Simulation summary

Calculations on W2CuYO8 [P2/c] (at 300 K) with r2SCAN yield a lattice thermal conductivity along the a axis of 2.2 W/mK, a b-axis lattice thermal conductivity of 1.1 W/mK and a lattice thermal conductivity along [001] of 1.5 W/mK.
With r2SCAN+rVV10, we obtain for Ba2InGaS5 [Cmc21] (at 300 K) a lattice thermal conductivity along the a axis of 1.3 W/mK, a b-axis lattice thermal conductivity of 0.60 W/mK and a lattice thermal conductivity along [001] of 0.79 W/mK.
Calculations on Ga2BaSe2S2 [Cccm] (at 300 K) with r2SCAN+rVV10 yield a lattice thermal conductivity κL of 3.4 W/mK, a monoisotopic lattice thermal conductivity of 3.4 W/mK, a κ_lat (grain size 100 nm) of 2.3 W/mK, a thermal diffusivity of the lattice of 2.4 mm²/s, a CV of 1.42 MJ/(m³ K) and a Cv-weighted anharmonic phonon linewidth as % of frequency of 1.8.
Calculations on Co4BaSb2O12 [I4/m] (at 300 K) with r2SCAN+U yield a lattice thermal conductivity κL of 11 W/mK, a monoisotopic lattice thermal conductivity of 12 W/mK, a κ_lat (grain size 100 nm) of 7.0 W/mK, a thermal diffusivity of the lattice of 4.4 mm²/s, a CV of 2.58 MJ/(m³ K) and a Cv-weighted anharmonic phonon linewidth as % of frequency of 0.59.